Simulation summary

rhombohedral SrAl2ZrO6 in R32 was studied in PBE, where its average electron effective mass equals 1.44 m0.

rhombohedral HgB2TiO6 in R-3 was studied in RPBE, where its reciprocal of the direction-averaged inverse hole effective mass equals 0.981 m0.